Calculated properties

Task: estimate the revTPSS result for rhombohedral Al9LaY2 (R-3m, #166).
Answer: density of states within about 0.4 eV of the Fermi level 0.496 states/eV per atom

Q: What does HSE give for orthorhombic LaMgPdSi2 (F222, #22)?
A: The density of states within about 0.4 eV of the Fermi level is 0.215 states/eV per atom.

Q: What does PBEsol+SOC give for Fe8SbAs2P (Imm2)?
A: The density of states within about 0.4 eV of the Fermi level is 0.972 states/eV per atom, the largest spin moment on one atom is 2.405 μB, the largest orbital moment on one atom, in size is 0.085 μB and the energy of mixing from Fe4SbAs and Fe4AsP in the Imma structure is 34.45 meV/atom.

Task: estimate the HSE result for tetragonal ordered Hf2.5Zr0.5As4 (I-4, #82).
Answer: density of states within about 0.4 eV of the Fermi level 0.117 states/eV per atom and energy of mixing from Hf3As4 and Zr3As4 in the I-43d structure -0.087 meV/atom

Q: What does rev-vdW-DF2 give for tetragonal AuTa (P4/mmm, #123)?
A: The density of states within about 0.4 eV of the Fermi level is 0.750 states/eV per atom.

Q: What does PBEsol+SOC give for Sn4Ge3Pb3 (R3m)?
A: The density of states within about 0.4 eV of the Fermi level is 0.171 states/eV per atom.

Q: What does rVV10 give for rhombohedral CSi13 (R3m, #160)?
A: The density of states within about 0.4 eV of the Fermi level is 0.051 states/eV per atom.

Task: estimate the rev-vdW-DF2 result for Cu2VS4 (P-42m).
Answer: density of states within about 0.4 eV of the Fermi level 0.646 states/eV per atom

Q: What does vdW-DF2 give for monoclinic NiP2Si (C2, #5)?
A: The density of states within about 0.4 eV of the Fermi level is 0.469 states/eV per atom.

Task: estimate the HSE12s result for orthorhombic Hf3SeTe (Cmcm, #63).
Answer: density of states within about 0.4 eV of the Fermi level 0.311 states/eV per atom

Task: estimate the HSE result for VAu2 (Cmcm).
Answer: density of states within about 0.4 eV of the Fermi level 0.314 states/eV per atom and largest spin moment on one atom 2.507 μB

Task: estimate the LDA result for omega-niobium.
Answer: density of states within about 0.4 eV of the Fermi level 0.957 states/eV per atom

Task: estimate the HSE result for monoclinic P3S2TeY6 (C2/m, #12) (+3.38% shear strain between [100] and [010]).
Answer: density of states within about 0.4 eV of the Fermi level 0.290 states/eV per atom, energy relative to the unstrained cell 4.937 meV/atom and shear stress 2.018 GPa

Q: What does GGA-PBEsol give for Cu2HgGeSe3Te (Cm)?
A: The density of states within about 0.4 eV of the Fermi level is 0.143 states/eV per atom and the highest zone-centre vibration of the computed cell is 250.9 cm⁻¹.

Task: estimate the r²SCAN result for rhombohedral B6Si (R-3m, #166).
Answer: density of states within about 0.4 eV of the Fermi level 0.098 states/eV per atom

Task: estimate the LDA result for Sr8Co3Ru (Pm-3m) (on the lattice of Sr8RuIr3).
Answer: density of states within about 0.4 eV of the Fermi level 1.757 states/eV per atom, spin polarisation near the Fermi level -41.08 % and largest spin moment on one atom 0.557 μB

Task: estimate the HSE result for monoclinic BiSbSc3Te (C2/c, #15).
Answer: density of states within about 0.4 eV of the Fermi level 0.360 states/eV per atom and energy of mixing from Sc3Sb2Te and Sc3Bi2Te in the Immm structure 0.184 meV/atom

Q: What does HSE give for tetragonal Mo2Ta (P4/mmm, #123)?
A: The density of states within about 0.4 eV of the Fermi level is 0.443 states/eV per atom.

Q: What does GGA-PBEsol give for Ba2IrAgN (P4/mmm)?
A: The density of states within about 0.4 eV of the Fermi level is 0.381 states/eV per atom.

Q: What does HSE12s give for Y2ScRh3Ni3In3 (Imm2) (-0.5% biaxial strain in the (010) plane)?
A: The density of states within about 0.4 eV of the Fermi level is 0.426 states/eV per atom, the energy relative to the unstrained cell is 0.639 meV/atom and the mean in-plane stress, positive in tension is -1.260 GPa.

Task: estimate the PBEsol+SOC result for FeIr3 (P4/mmm).
Answer: density of states within about 0.4 eV of the Fermi level 1.093 states/eV per atom, largest spin moment on one atom 2.244 μB and largest orbital moment on one atom, in size 0.104 μB

Q: What does mBEEF give for tetragonal PdRu7Si4 (I-42m, #121)?
A: The density of states within about 0.4 eV of the Fermi level is 1.055 states/eV per atom.

Q: What does GGA-PBEsol give for cubic CCo6In2N (Fm-3m, #225)?
A: The density of states within about 0.4 eV of the Fermi level is 0.866 states/eV per atom, the spin polarisation near the Fermi level is -18.47 %, the shear modulus (Hill average) is 105.0 GPa, the Young's modulus (Hill average) is 273.1 GPa, the highest zone-centre vibration of the computed cell is 684.1 cm⁻¹ and the largest spin moment on one atom is 0.717 μB.

Task: estimate the SCAN result for L10 IrMn (P4/mmm, #123) (+2.25% uniaxial strain along [001]).
Answer: density of states within about 0.4 eV of the Fermi level 1.132 states/eV per atom and largest spin moment on one atom 3.325 μB